Calculated properties

| formula | space group | theory | distance to the next valence band of its spin [eV] |
|---|---|---|---|
| MnTaNbO6 | P42nm | r2SCAN+U | 0.08 |
| orthorhombic Mn₃B₂O₆ | #58 | r2SCAN+U | 0.01 |